DFT results

Crystal; Symmetry; System; Method; Result
BaAl4SeS6; Pm; dopants close together; HSE06; "calculated largest energy gap near the Fermi level 3.901 eV; calculated HOMO-LUMO energy gap ΔEHL 3.901 eV; pair interaction energy E_int (negative values indicate attraction) -0.004 eV"
HfIrIn (10-10) surface; P-62m; 15.5 Å thick film; HSEsol; E_vac − EF 4.31 eV
ThNiSi; I41md; -; MS-PBEl; calculated electronic band gap 0.00 eV
Sc8Sn2SeS5; Immm; -; r2SCAN+SOC; electronic density of states near the Fermi level (within about 0.4 eV) 0.436 states/eV per atom
KNaPdSe2 (110) surface; Cmc2_1; 3.6 Å thick film; HSE06; calculated Eg^dir 1.721 eV
ordered In0.25Ga0.25Al0.5P; P222_1; neutral indium-site vacancy (V_In), relative to the pure elements, supercell of 32 atoms; PET-OMat-S (machine-learned potential); ΔEf 4.03 eV
Mg5Zn4; I4/mmm; (100) surface, 13.1 Å film; HSEsol; electronic density of states near the Fermi level (within about 0.2 eV) 0.355 states/eV per atom
InGaAl4P6; P3m1; neutral phosphorus-site vacancy (V_P) (site 6 of 6), 36-atom host supercell; HSE06; "calculated largest energy gap near the Fermi level 0.300 eV; calculated HOMO-LUMO energy gap ΔEHL 0.000 eV; highest spin moment of any atom 0.069 μ_B"
ordered Ba0.5Ca0.5GaSi; P6_3/mmc; -; PBEsol; electronic density of states near the Fermi level (within about 0.4 eV) 0.370 states/eV per atom
CdHg2Se3; Cc; (010) surface, 6.5 Å film; r2SCAN; surface energy σ 0.30 J/m2
WMo2CrN4; P-6m2; neutral molybdenum-site vacancy (V_Mo), relative to the pure elements, supercell of 32 atoms; PBEsol; ΔEf 0.52 eV
Sc2Co2Zn; Immm; -; HSE06; electronic density of states near the Fermi level (within about 0.2 eV) 0.454 states/eV per atom
ScCuOS (100) surface; P4/nmm; 12.6 Å thick film; HSE06; calculated Eg^dir 2.331 eV
La2Y4Sn3O2; I4/mmm; (101) surface, 9.1 Å film; r2SCAN; "average nearest-neighbour interatomic distance 2.608 Å; slab thickness d between the centres of the outermost atoms 8.466 Å; min. internuclear distance 2.322 Å"
BiNO4; Aem2; -; DD-r2SCANH; "calculated largest energy gap near the Fermi level 5.163 eV; calculated HOMO-LUMO energy gap ΔEHL 5.163 eV"
SrLaRu2Ge2; P4mm; -; r2SCAN; "unit-cell parameter a 4.359 Å; cell length c 7.178 Å"